reaction chd* → cyclo[CH2CHCHCHCHCH]* + H* on Al-terminated RuAl(100), chd: 1,3-cyclohexadiene; harmonic transition-state theory on optB88-vdW//rev-vdW-DF2 (remark: the same calculation in rev-vdW-DF2 missed its lab check on barriers; the program warned about an electronic state); log₁₀ of the forward rate constant k_f (s⁻¹) at 200 °C 3.3; log₁₀ of the forward rate constant k_f (s⁻¹) at 300 °C 5.1; log₁₀ of the forward rate constant k_f (s⁻¹) at 400 °C 6.4; log10 of the reverse rate coefficient in s⁻¹ per surface site at 300 °C, for unit coverages of the reacting species 4.3; log10 of the reactive sticking coefficient at 300 °C 0.0
gas-phase ligand-exchange reaction MoO2Br2 + AlH3 → MoH(O)2Br + AlH2Br; r²SCAN-D4//ωB97X-D3(BJ) (remark: not checked against measurements); H(products) − H(reactants) at 298 K -20.4 kJ/mol
SiH2I2 adsorbed on Mo(111); RPBE//rev-vdW-DF2 (remark: the same calculation in rev-vdW-DF2 missed its lab check; some starts fell apart, so it may be short-lived); adsorption energy E_ads (negative = bound) -0.21 eV; formation energy (gas-phase references: HI, SiH4, H2) -1.43 eV
amorphous In-Ga-Zn oxide (In:Ga:Zn = 4:2:3), In atom (bonded to 5 O; 3.57 Å from the defect) at an O vacancy (charge 0; the missing O was bonded to 2 In and 1 Ga; nearest metals Ga at 1.4 Å, In at 1.8 Å, In at 2.3 Å, Zn at 2.7 Å and Zn at 3.4 Å); r2SCAN (remark: such values missed their lab check, which had only other elements; a learned potential made the glass; the sign means little, as η is near 1); ¹¹⁵In quadrupole coupling C_Q (eQV_zz/h) 165 MHz; quadrupolar asymmetry parameter η_Q 0.99
gaseous HfF4(py)⁻, doublet, anion of: tetrafluoro(pyridine)hafnium; ωB97X-D3(BJ); Hirshfeld partial charge on hafnium 0.79 e; Hirshfeld charge q(F) per atom -0.33 e; Hirshfeld charge on the pyridine ligand -0.48 e; Hirshfeld atomic spin population of hafnium 0.05; unpaired spin population on each fluorine from Hirshfeld analysis 0.00; Hirshfeld spin population on the pyridine ligand 0.95
OH-terminated amorphous Al2O3 (7.2 OH nm⁻²), reaction O-H* + Mo(PhEt)2 → O-Mo(PhEt)(PhEt·H)* (Mo(PhEt)2 = bis(ethylbenzene)molybdenum) at a full inhibitor layer of aniline (bound by aniline + OH* → C6H6N* + H2O; 4.5 per nm²), less one molecule per cell,, 1.11 nm² supercell, gas pressure 10 Pa; transition-state theory on optB88-vdW//r²SCAN+rVV10 (remark: not checked against measurements; from a constrained structure, not a true saddle; one patch of a glass that a learned potential made; the final products' energy is unknown; the slab has a lower form; with estimated vibrations); log₁₀ of the net reaction rate per surface site (s⁻¹) at 150 °C, side reactions ignored -71.9; log₁₀ of the net reaction rate per surface site (s⁻¹) at 250 °C, side reactions ignored -58.6; log₁₀ of the net reaction rate per surface site (s⁻¹) at 350 °C, side reactions ignored -49.6
nitrogen ingress at the (111) face of iridium, 3 N adatoms per cell (5.2 per nm²), the least tightly bound one going from its lowest-energy absorbed state up to 2.15 Å deep to the lowest-energy one 2.15–4.3 Å deep, the rest staying on the surface; RPBE on rescaled rev-vdW-DF2 geometries (remark: not checked against measurements); overall energy barrier without zero-point correction 2.86 eV
gas-phase dissociation GaMe(nBu) → Ga(nBu) + CH3; r²SCAN-D4//ωB97X-D3(BJ) (remark: not checked against measurements); D_0 1.50 eV
Si substitutional at the S site of freestanding single-layer 2H-WS2; HSE06 (remark: not checked against measurements); formation energy when neutral (from diamond-structure Si and α-S) 4.14 eV
4H-SiC, O–O defect pair (O_i–O_i), polytype: 4H, defect charge: -1, total spin: 1/2, approx. defect point group: C1; r²SCAN on HSE06 geometries (remark: this charge is never the stable one); summed spin population Σρ(C) 0.64 electrons; summed spin population Σρ(O) 0.26 electrons; summed spin population Σρ(Si) 0.10 electrons
a-In-Ga-O (cation ratio In:Ga = 3:1), In atom (bonded to 6 O; 3.53 Å from the defect) at an O vacancy holding one H (charge -1; as H on metal; the missing O was bonded to 3 In and 1 Ga; nearest metals In at 2.0 Å, Ga at 2.1 Å, In at 2.5 Å, In at 3.3 Å and In at 3.6 Å); HSE06 on r²SCAN geometries (remark: such values missed their lab check, which had only other elements; a learned potential made the glass; it may ionize in a larger cell; metals trap two of the electrons, and in HSE06 such forms are almost never as stable as charge +1; includes a lasting rearrangement of the glass); ¹¹⁵In quadrupole coupling C_Q (eQV_zz/h) 149 MHz
product complex of the gas-phase ligand exchange MoCl4 + Al(N(CH3)2)3 → Mo(N(CH3)2)Cl3 + Al(N(CH3)2)2Cl, S = 1; PW6B95-D3(BJ)//ωB97X-D3(BJ) (remark: not checked against measurements); 298 K enthalpy referenced to the isolated reactants -221.8 kJ/mol